First-principles data

With r2SCAN+U, we obtain for Sr2CoGe2O7 (P-421m) an effective mass of electrons of 0.44 mₑ.
With r²SCAN, we obtain for Ca1 Cr1 H6 Na1 (#216) an effective mass of electrons of 1.90 mₑ.